When tricarbonyl(cycloheptatriene)molybdenum adsorbed on a full inhibitor layer of aniline (bound by aniline → C6H6N* + ½ H2; 2.0 per nm²) on bare W(110) (1.48 nm² cell) is calculated with transition-state theory on rev-vdW-DF2//r2SCAN+rVV10 (remark: not checked against measurements; with estimated vibrations), the Arrhenius activation energy of molecular desorption (250 °C) is 1.12 eV, the log10 of the rate constant of molecular desorption in s⁻¹ (150 °C) is 8.3, the log10 of the rate constant of molecular desorption in s⁻¹ (250 °C) is 10.8 and the log10 of the rate constant of molecular desorption in s⁻¹ (350 °C) is 12.6.
We ran transition-state theory on r2SCAN+rVV10 on bis(ethylcyclopentadienyl)ruthenium adsorbed on a full inhibitor layer of aniline (bound by aniline → C6H6N* + ½ H2; 3.4 per nm²) on bare WC(0001), ending in W (0.88 nm² supercell) (remark: not checked against measurements; crowded by its periodic images; with estimated vibrations) and found that its Arrhenius activation energy of molecular desorption (250 °C) is 0.98 eV, its log10 of the prefactor of molecular desorption in s⁻¹ (250 °C) is 18.2, its log10 of the rate constant of molecular desorption in s⁻¹ (150 °C) is 6.6, its log10 of the rate constant of molecular desorption in s⁻¹ (250 °C) is 8.8 and its log10 of the rate constant of molecular desorption in s⁻¹ (350 °C) is 10.3.
When MoCl5 adsorbed on a full inhibitor layer of pivalic acid (bound by tBuCOOH + OH* → C5H9O2* + H2O; 2.8 per nm²) on amorphous SiO2 with 4.1 OH per nm² (1.45 nm² cell) is calculated with transition-state theory on optB88-vdW//r2SCAN+rVV10 (remark: not checked against measurements; one patch of a glass that a learned potential made; the slab has a lower form; with estimated vibrations), the Arrhenius activation energy of molecular desorption (400 °C) is 1.05 eV, the log10 of the rate constant of molecular desorption in s⁻¹ (250 °C) is 7.4, the log10 of the rate constant of molecular desorption in s⁻¹ (400 °C) is 9.7 and the log10 of the rate constant of molecular desorption in s⁻¹ (550 °C) is 11.1.
When bis(ethylcyclopentadienyl)ruthenium adsorbed on a full inhibitor layer of acetylacetone (enol) (bound by Hacac + NH2* → C5H7O2* + NH3; 3.4 per nm²) on amorphous Si3N4 with 4.3 NH2 and 4.3 NH per nm² (1.16 nm² cell) is calculated with transition-state theory on optB88-vdW//r2SCAN+rVV10 (remark: not checked against measurements; one patch of a glass that a learned potential made; the slab has a lower form; with estimated vibrations), the Arrhenius activation energy of molecular desorption (250 °C) is 0.84 eV, the log10 of the rate constant of molecular desorption in s⁻¹ (150 °C) is 8.2, the log10 of the rate constant of molecular desorption in s⁻¹ (250 °C) is 10.1 and the log10 of the rate constant of molecular desorption in s⁻¹ (350 °C) is 11.4.
When bis(ethylcyclopentadienyl)ruthenium adsorbed on a full inhibitor layer of bis(dimethylamino)dimethylsilane (bound by SiMe2(NMe2)2 + H* → SiC4H12N* + C2H7N; 3.1 per nm²), less one molecule per cell, on a-Ta2O5 with a surface OH coverage of 4.7 per nm² (1.27 nm² supercell) is calculated with transition-state theory on r2SCAN+rVV10 (remark: not checked against measurements; one patch of a glass that a learned potential made; the slab has a lower form; with estimated vibrations), the Arrhenius activation energy of molecular desorption (250 °C) is 0.64 eV, the log10 of the prefactor of molecular desorption in s⁻¹ (250 °C) is 18.2, the log10 of the rate constant of molecular desorption in s⁻¹ (150 °C) is 10.6, the log10 of the rate constant of molecular desorption in s⁻¹ (250 °C) is 12.1 and the log10 of the rate constant of molecular desorption in s⁻¹ (350 °C) is 13.0.
When tricarbonyl(1,3-cyclohexadiene)ruthenium adsorbed on Mo (110), bare (1.12 nm² supercell) is calculated with transition-state theory on r2SCAN+rVV10, the Arrhenius activation energy of molecular desorption (250 °C) is 5.64 eV, the log10 of the prefactor of molecular desorption in s⁻¹ (250 °C) is 21.4, the log10 of the rate constant of molecular desorption in s⁻¹ (150 °C) is -45.8, the log10 of the rate constant of molecular desorption in s⁻¹ (250 °C) is -33.0, the log10 of the rate constant of molecular desorption in s⁻¹ (350 °C) is -24.3 and the log10 of the rate constant of molecular desorption in s⁻¹ (450 °C) is -18.0.
When HfCl4 adsorbed on a full inhibitor layer of trimethoxy(propyl)silane (bound by Si(nPr)(OMe)3 → SiC6H15O3* + ½ H2; 1.8 per nm²) on Pt (111), bare (1.67 nm² supercell) is calculated with transition-state theory on r2SCAN+rVV10 (remark: not checked against measurements; with estimated vibrations), the Arrhenius activation energy of molecular desorption (250 °C) is 1.27 eV, the log10 of the prefactor of molecular desorption in s⁻¹ (250 °C) is 16.2, the log10 of the rate constant of molecular desorption in s⁻¹ (150 °C) is 1.0, the log10 of the rate constant of molecular desorption in s⁻¹ (250 °C) is 3.9 and the log10 of the rate constant of molecular desorption in s⁻¹ (350 °C) is 5.9.
When RuO4 adsorbed on a full inhibitor layer of 2,2,6,6-tetramethyl-3,5-heptanedione (enol) (bound by Hthd → C11H19O2* + ½ H2; 1.3 per nm²), less one molecule per cell, on Cu (111), bare (1.48 nm² supercell) is calculated with transition-state theory on optB88-vdW//r2SCAN+rVV10 (remark: not checked against measurements; a better pose may have been missed; the inhibitors move aside, over an unknown barrier; with estimated vibrations), the Arrhenius activation energy of molecular desorption (250 °C) is 3.06 eV, the log10 of the rate constant of molecular desorption in s⁻¹ (150 °C) is -19.4, the log10 of the rate constant of molecular desorption in s⁻¹ (250 °C) is -12.5 and the log10 of the rate constant of molecular desorption in s⁻¹ (350 °C) is -7.7.
We ran transition-state theory on r2SCAN+rVV10 on ethanethiol adsorbed on amorphous HfO2 with 6.7 OH per nm² (1.19 nm² cell) (remark: not checked against measurements; one patch of a glass that a learned potential made) and found that its Arrhenius activation energy of molecular desorption (250 °C) is 0.84 eV, its log10 of the prefactor of molecular desorption in s⁻¹ (250 °C) is 16.9, its log10 of the rate constant of molecular desorption in s⁻¹ (150 °C) is 6.8, its log10 of the rate constant of molecular desorption in s⁻¹ (250 °C) is 8.7, its log10 of the rate constant of molecular desorption in s⁻¹ (350 °C) is 10.0 and its log10 of the rate constant of molecular desorption in s⁻¹ (450 °C) is 10.9.
When MoO2Cl2 adsorbed on a full inhibitor layer of methanesulfonic acid (bound by MeSO3H + OH* → CH3SO3* + H2O; 3.6 per nm²), less one molecule per cell, on a-Al2O3 with a surface OH coverage of 7.2 per nm² (1.11 nm² supercell) is calculated with transition-state theory on rev-vdW-DF2//r2SCAN+rVV10 (remark: not checked against measurements; one patch of a glass that a learned potential made; the slab has a lower form; with estimated vibrations), the Arrhenius activation energy of molecular desorption (400 °C) is 1.04 eV, the log10 of the rate constant of molecular desorption in s⁻¹ (250 °C) is 7.6, the log10 of the rate constant of molecular desorption in s⁻¹ (400 °C) is 9.8 and the log10 of the rate constant of molecular desorption in s⁻¹ (550 °C) is 11.2.
When MoOF4 adsorbed on OH-terminated disordered RuO2 layer on Ru(0001) at 3.8 OH/nm², modelling native ruthenium oxide (1.57 nm² supercell) is calculated with transition-state theory on r2SCAN+rVV10 (remark: not checked against measurements; a structure isn't fully relaxed; one patch of a glass that a learned potential made; the reference surface relaxed to a lower form), the Arrhenius activation energy of molecular desorption (250 °C) is 2.08 eV, the log10 of the prefactor of molecular desorption in s⁻¹ (250 °C) is 17.8, the log10 of the rate constant of molecular desorption in s⁻¹ (150 °C) is -7.1, the log10 of the rate constant of molecular desorption in s⁻¹ (250 °C) is -2.3, the log10 of the rate constant of molecular desorption in s⁻¹ (350 °C) is 0.9 and the log10 of the rate constant of molecular desorption in s⁻¹ (450 °C) is 3.2.
We ran transition-state theory on optB88-vdW//r2SCAN+rVV10 on MoCl5 adsorbed on a full inhibitor layer of 3-hexyne (bound by hexyne → C6H9* + ½ H2; 3.2 per nm²), less one molecule per cell, on bare Ru(0001) (1.57 nm² cell) (remark: not checked against measurements; with estimated vibrations) and found that its Arrhenius activation energy of molecular desorption (400 °C) is 2.12 eV, its log10 of the rate constant of molecular desorption in s⁻¹ (250 °C) is -1.8, its log10 of the rate constant of molecular desorption in s⁻¹ (400 °C) is 2.8 and its log10 of the rate constant of molecular desorption in s⁻¹ (550 °C) is 5.6.
We ran transition-state theory on r2SCAN+rVV10 on TiCl4 adsorbed on Co (0001), bare (0.84 nm² supercell) and found that its Arrhenius activation energy of molecular desorption (250 °C) is 2.59 eV, its log10 of the prefactor of molecular desorption in s⁻¹ (250 °C) is 17.0, its log10 of the rate constant of molecular desorption in s⁻¹ (150 °C) is -13.9, its log10 of the rate constant of molecular desorption in s⁻¹ (250 °C) is -7.9, its log10 of the rate constant of molecular desorption in s⁻¹ (350 °C) is -4.0 and its log10 of the rate constant of molecular desorption in s⁻¹ (450 °C) is -1.1.
We ran transition-state theory on optB88-vdW//r2SCAN+rVV10 on bis(ethylcyclopentadienyl)ruthenium adsorbed on a full inhibitor layer of acetic acid (bound by AcOH + OH* → C2H3O2* + H2O; 4.5 per nm²), less one molecule per cell, on hydroxylated m-ZrO2(-111) surface (4.5 bridging OH/nm²) (1.33 nm² supercell) (remark: not checked against measurements; with estimated vibrations) and found that its Arrhenius activation energy of molecular desorption (250 °C) is 1.19 eV, its log10 of the rate constant of molecular desorption in s⁻¹ (150 °C) is 4.1, its log10 of the rate constant of molecular desorption in s⁻¹ (250 °C) is 6.8 and its log10 of the rate constant of molecular desorption in s⁻¹ (350 °C) is 8.6.
We ran transition-state theory on r2SCAN+rVV10 on bis(ethylcyclopentadienyl)ruthenium adsorbed on a full inhibitor layer of dichlorodimethylsilane (bound by SiMe2Cl2 → SiC2H6Cl* + Cl*; 1.7 per nm²), less one molecule per cell, on clean (100) surface of TiN (1.78 nm² supercell) (remark: not checked against measurements; with estimated vibrations) and found that its Arrhenius activation energy of molecular desorption (250 °C) is 1.28 eV, its log10 of the prefactor of molecular desorption in s⁻¹ (250 °C) is 18.2, its log10 of the rate constant of molecular desorption in s⁻¹ (150 °C) is 2.9, its log10 of the rate constant of molecular desorption in s⁻¹ (250 °C) is 5.9 and its log10 of the rate constant of molecular desorption in s⁻¹ (350 °C) is 7.8.
We ran transition-state theory on optB88-vdW//r2SCAN+rVV10 on tetrakis(dimethylamido)titanium adsorbed on a full inhibitor layer of butanethiol (bound by BuSH + OH* → C4H9S* + H2O; 2.7 per nm²) on a-TiO2 with a surface OH coverage of 4.1 per nm² (1.46 nm² supercell) (remark: not checked against measurements; one patch of a glass that a learned potential made; with estimated vibrations) and found that its Arrhenius activation energy of molecular desorption (250 °C) is 1.51 eV, its log10 of the rate constant of molecular desorption in s⁻¹ (150 °C) is 6.3, its log10 of the rate constant of molecular desorption in s⁻¹ (250 °C) is 9.8 and its log10 of the rate constant of molecular desorption in s⁻¹ (350 °C) is 12.1.